First-principles data

We ran Boltzmann equation in r2SCAN+U, with Mg's mass set to 200 on Mn2Co2MgO8 (space group Imm2, No. 44) (temperature: 300, mass of: Mg, mass: 200.0) and found that its average frequency-normalised phonon broadening at 300 K from Boltzmann transport in r2SCAN+U with a modified mass for one element is 0.44 %, its off-diagonal fraction of the phonon thermal conductivity at 300 K in an r2SCAN+U BTE calculation with the mass of one atomic species changed is 0.75 %, its 4ph share of the total scattering rate of heat-carrying phonons at 300 K (r2SCAN+U phonon BTE, mass substitution on one element) is 1.8 % and its κ-weighted median phonon MFP at 300 K with mass substitution on one element (Boltzmann transport, r2SCAN with Hubbard U) is 95.8 nm.
When VO (space group Pmmn) (temperature: 300, mass of: O, mass: 32.0) is calculated with Boltzmann equation in r2SCAN+U, with O's mass set to 32, the average frequency-normalised phonon broadening at 300 K from Boltzmann transport in r2SCAN+U with a modified mass for one element is 0.37 %, the off-diagonal fraction of the phonon thermal conductivity at 300 K in an r2SCAN+U BTE calculation with the mass of one atomic species changed is 0.20 %, the 4ph share of the total scattering rate of heat-carrying phonons at 300 K (r2SCAN+U phonon BTE, mass substitution on one element) is 12.0 % and the κ-weighted median phonon MFP at 300 K with mass substitution on one element (Boltzmann transport, r2SCAN with Hubbard U) is 44.6 nm.
When Na2Cu5Si4O14 (space group P-1) (temperature: 300, mass of: Na, mass: 133.0) is calculated with Boltzmann equation in r2SCAN+U, with Na's mass set to 133, the average frequency-normalised phonon broadening at 300 K from Boltzmann transport in r2SCAN+U with a modified mass for one element is 2.14 %, the off-diagonal fraction of the phonon thermal conductivity at 300 K in an r2SCAN+U BTE calculation with the mass of one atomic species changed is 13.70 %, the 4ph share of the total scattering rate of heat-carrying phonons at 300 K (r2SCAN+U phonon BTE, mass substitution on one element) is 10.1 % and the κ-weighted median phonon MFP at 300 K with mass substitution on one element (Boltzmann transport, r2SCAN with Hubbard U) is 39.9 nm.
We ran Boltzmann equation in r2SCAN+U, with As's mass set to 50.9 on CoAs2O6 (space group P-31m, No. 162) (temperature: 300, grain: 50, mass of: As, mass: 50.9) and found that its average frequency-normalised phonon broadening at 300 K from Boltzmann transport in r2SCAN+U with a modified mass for one element is 0.82 %, its off-diagonal fraction of the phonon thermal conductivity at 300 K in an r2SCAN+U BTE calculation with the mass of one atomic species changed is 1.74 %, its 4ph share of the total scattering rate of heat-carrying phonons at 300 K (r2SCAN+U phonon BTE, mass substitution on one element) is 5.0 % and its κ-weighted median phonon MFP at 300 K with mass substitution on one element (Boltzmann transport, r2SCAN with Hubbard U) is 35.7 nm.
We ran Boltzmann equation in r2SCAN+U, with Bi's mass set to 45 on rhombohedral FeBiO3 (space group R3c, No. 161) (temperature: 300, mass of: Bi, mass: 45.0) and found that its average frequency-normalised phonon broadening at 300 K from Boltzmann transport in r2SCAN+U with a modified mass for one element is 5.12 %, its off-diagonal fraction of the phonon thermal conductivity at 300 K in an r2SCAN+U BTE calculation with the mass of one atomic species changed is 16.30 %, its 4ph share of the total scattering rate of heat-carrying phonons at 300 K (r2SCAN+U phonon BTE, mass substitution on one element) is 9.9 % and its κ-weighted median phonon MFP at 300 K with mass substitution on one element (Boltzmann transport, r2SCAN with Hubbard U) is 29.8 nm.
When Co2FeO4 (space group Imma) (temperature: 300, grain: 50, mass of: O, mass: 51.0) is calculated with Boltzmann equation in r2SCAN+U, with O's mass set to 51, the average frequency-normalised phonon broadening at 300 K from Boltzmann transport in r2SCAN+U with a modified mass for one element is 0.75 %, the off-diagonal fraction of the phonon thermal conductivity at 300 K in an r2SCAN+U BTE calculation with the mass of one atomic species changed is 1.90 %, the 4ph share of the total scattering rate of heat-carrying phonons at 300 K (r2SCAN+U phonon BTE, mass substitution on one element) is 4.0 % and the κ-weighted median phonon MFP at 300 K with mass substitution on one element (Boltzmann transport, r2SCAN with Hubbard U) is 75.8 nm.
We ran Boltzmann equation in r2SCAN+U, with Cd's mass set to 65.4 on CuCd2(PO4)2 (space group P-1) (temperature: 300, grain: 50, mass of: Cd, mass: 65.4) and found that its average frequency-normalised phonon broadening at 300 K from Boltzmann transport in r2SCAN+U with a modified mass for one element is 2.40 %, its off-diagonal fraction of the phonon thermal conductivity at 300 K in an r2SCAN+U BTE calculation with the mass of one atomic species changed is 6.00 %, its 4ph share of the total scattering rate of heat-carrying phonons at 300 K (r2SCAN+U phonon BTE, mass substitution on one element) is 15.0 % and its κ-weighted median phonon MFP at 300 K with mass substitution on one element (Boltzmann transport, r2SCAN with Hubbard U) is 30.0 nm.
When Ni4MgO8 (space group R-3m, No. 166) (temperature: 300, mass of: O, mass: 48.0) is calculated with Boltzmann equation in r2SCAN+U, with O's mass set to 48, the average frequency-normalised phonon broadening at 300 K from Boltzmann transport in r2SCAN+U with a modified mass for one element is 0.60 %, the off-diagonal fraction of the phonon thermal conductivity at 300 K in an r2SCAN+U BTE calculation with the mass of one atomic species changed is 1.00 %, the 4ph share of the total scattering rate of heat-carrying phonons at 300 K (r2SCAN+U phonon BTE, mass substitution on one element) is 3.0 % and the κ-weighted median phonon MFP at 300 K with mass substitution on one element (Boltzmann transport, r2SCAN with Hubbard U) is 53.9 nm.
We ran Boltzmann equation in r2SCAN+U, with Cs's mass set to 39 on HgGdCsTe3 (space group Cmcm, No. 63) (temperature: 300, mass of: Cs, mass: 39.0) and found that its average frequency-normalised phonon broadening at 300 K from Boltzmann transport in r2SCAN+U with a modified mass for one element is 4.10 %, its off-diagonal fraction of the phonon thermal conductivity at 300 K in an r2SCAN+U BTE calculation with the mass of one atomic species changed is 14.00 %, its 4ph share of the total scattering rate of heat-carrying phonons at 300 K (r2SCAN+U phonon BTE, mass substitution on one element) is 14.0 % and its κ-weighted median phonon MFP at 300 K with mass substitution on one element (Boltzmann transport, r2SCAN with Hubbard U) is 10.7 nm.
We ran Boltzmann equation in r2SCAN+U, with W's mass set to 98 on WScO4 (space group Cmmm, No. 65) (temperature: 300, mass of: W, mass: 98.0) and found that its average frequency-normalised phonon broadening at 300 K from Boltzmann transport in r2SCAN+U with a modified mass for one element is 1.70 %, its off-diagonal fraction of the phonon thermal conductivity at 300 K in an r2SCAN+U BTE calculation with the mass of one atomic species changed is 2.00 %, its 4ph share of the total scattering rate of heat-carrying phonons at 300 K (r2SCAN+U phonon BTE, mass substitution on one element) is 5.0 % and its κ-weighted median phonon MFP at 300 K with mass substitution on one element (Boltzmann transport, r2SCAN with Hubbard U) is 33.6 nm.
When Fe2ZnO4 (space group Imma, No. 74) (temperature: 300, grain: 50, mass of: Zn, mass: 24.0) is calculated with Boltzmann equation in r2SCAN+U, with Zn's mass set to 24, the average frequency-normalised phonon broadening at 300 K from Boltzmann transport in r2SCAN+U with a modified mass for one element is 2.01 %, the off-diagonal fraction of the phonon thermal conductivity at 300 K in an r2SCAN+U BTE calculation with the mass of one atomic species changed is 3.82 %, the 4ph share of the total scattering rate of heat-carrying phonons at 300 K (r2SCAN+U phonon BTE, mass substitution on one element) is 5.4 % and the κ-weighted median phonon MFP at 300 K with mass substitution on one element (Boltzmann transport, r2SCAN with Hubbard U) is 104.1 nm.
We ran Boltzmann equation in r2SCAN+U, with Pt's mass set to 50.9 on VPtO4 (space group I41md, No. 109) (temperature: 300, mass of: Pt, mass: 50.9) and found that its average frequency-normalised phonon broadening at 300 K from Boltzmann transport in r2SCAN+U with a modified mass for one element is 0.98 %, its off-diagonal fraction of the phonon thermal conductivity at 300 K in an r2SCAN+U BTE calculation with the mass of one atomic species changed is 2.00 %, its 4ph share of the total scattering rate of heat-carrying phonons at 300 K (r2SCAN+U phonon BTE, mass substitution on one element) is 4.3 % and its κ-weighted median phonon MFP at 300 K with mass substitution on one element (Boltzmann transport, r2SCAN with Hubbard U) is 81.3 nm.
When BaMn2P2O8 (space group R-3, No. 148) (temperature: 300, mass of: Ba, mass: 40.0) is calculated with Boltzmann equation in r2SCAN+U, with Ba's mass set to 40, the average frequency-normalised phonon broadening at 300 K from Boltzmann transport in r2SCAN+U with a modified mass for one element is 2.43 %, the off-diagonal fraction of the phonon thermal conductivity at 300 K in an r2SCAN+U BTE calculation with the mass of one atomic species changed is 11.73 %, the 4ph share of the total scattering rate of heat-carrying phonons at 300 K (r2SCAN+U phonon BTE, mass substitution on one element) is 12.0 % and the κ-weighted median phonon MFP at 300 K with mass substitution on one element (Boltzmann transport, r2SCAN with Hubbard U) is 10.7 nm.
We ran Boltzmann equation in r2SCAN+U, with Pt's mass set to 58.7 on VPtO3 (space group P-1, No. 2) (temperature: 300, mass of: Pt, mass: 58.7) and found that its average frequency-normalised phonon broadening at 300 K from Boltzmann transport in r2SCAN+U with a modified mass for one element is 2.47 %, its off-diagonal fraction of the phonon thermal conductivity at 300 K in an r2SCAN+U BTE calculation with the mass of one atomic species changed is 4.96 %, its 4ph share of the total scattering rate of heat-carrying phonons at 300 K (r2SCAN+U phonon BTE, mass substitution on one element) is 7.8 % and its κ-weighted median phonon MFP at 300 K with mass substitution on one element (Boltzmann transport, r2SCAN with Hubbard U) is 43.0 nm.
We ran Boltzmann equation in r2SCAN+U, with Sm's mass set to 45 on orthorhombic CrSmO3 (temperature: 300, mass of: Sm, mass: 45.0) and found that its average frequency-normalised phonon broadening at 300 K from Boltzmann transport in r2SCAN+U with a modified mass for one element is 1.13 %, its off-diagonal fraction of the phonon thermal conductivity at 300 K in an r2SCAN+U BTE calculation with the mass of one atomic species changed is 4.14 %, its 4ph share of the total scattering rate of heat-carrying phonons at 300 K (r2SCAN+U phonon BTE, mass substitution on one element) is 5.7 % and its κ-weighted median phonon MFP at 300 K with mass substitution on one element (Boltzmann transport, r2SCAN with Hubbard U) is 45.2 nm.
When LaCr3(BO3)4 (space group R32) (temperature: 300, mass of: B, mass: 1.0) is calculated with Boltzmann equation in r2SCAN+U, with B's mass set to 1, the average frequency-normalised phonon broadening at 300 K from Boltzmann transport in r2SCAN+U with a modified mass for one element is 1.07 %, the off-diagonal fraction of the phonon thermal conductivity at 300 K in an r2SCAN+U BTE calculation with the mass of one atomic species changed is 4.71 %, the 4ph share of the total scattering rate of heat-carrying phonons at 300 K (r2SCAN+U phonon BTE, mass substitution on one element) is 17.1 % and the κ-weighted median phonon MFP at 300 K with mass substitution on one element (Boltzmann transport, r2SCAN with Hubbard U) is 23.4 nm.
We ran Boltzmann equation in r2SCAN+U, with Ga's mass set to 52 on spinel Ga2CoO4 (temperature: 300, mass of: Ga, mass: 52.0) and found that its average frequency-normalised phonon broadening at 300 K from Boltzmann transport in r2SCAN+U with a modified mass for one element is 1.44 %, its off-diagonal fraction of the phonon thermal conductivity at 300 K in an r2SCAN+U BTE calculation with the mass of one atomic species changed is 3.76 %, its 4ph share of the total scattering rate of heat-carrying phonons at 300 K (r2SCAN+U phonon BTE, mass substitution on one element) is 3.3 % and its κ-weighted median phonon MFP at 300 K with mass substitution on one element (Boltzmann transport, r2SCAN with Hubbard U) is 136.0 nm.
When VMg4O5 (space group C2/m, No. 12) (temperature: 300, mass of: V, mass: 24.3) is calculated with Boltzmann equation in r2SCAN+U, with V's mass set to 24.3, the average frequency-normalised phonon broadening at 300 K from Boltzmann transport in r2SCAN+U with a modified mass for one element is 0.61 %, the off-diagonal fraction of the phonon thermal conductivity at 300 K in an r2SCAN+U BTE calculation with the mass of one atomic species changed is 2.13 %, the 4ph share of the total scattering rate of heat-carrying phonons at 300 K (r2SCAN+U phonon BTE, mass substitution on one element) is 8.7 % and the κ-weighted median phonon MFP at 300 K with mass substitution on one element (Boltzmann transport, r2SCAN with Hubbard U) is 39.1 nm.